First-principles data

Task: estimate the DFT (PBEsol) result for ScY2Si6 (space group P6/mmm, No. 191) (remark: without LO-TO splitting).
Answer: highest zone-center phonon 469 cm-1